Simulation summary

compound & symmetry & case & functional & remark & association energy for Ba_{Hf}^0 + N_{O}^4+ -> (Ba_{Hf}–N_{O})^4+ (energy cost of separating the pair) [eV] \\
\hline
monoclinic HfO2 & P21/c & Ba on Hf's site next to N on O's site & r²SCAN & Ba_Hf–N_O(+4) may not be converged; the host may rearrange around Ba_Hf–N_O(+4); the host may rearrange around Ba_Hf(0) & 2.35 \\